rhombohedral ZnSiN₂ (space group R3m, no. 160), neutral Zn-site vacancy, 28 atoms per supercell by HSE -> calculated energy gap between occupied and unoccupied states 1.111 eV, maximum local spin moment 0.398 Bohr magnetons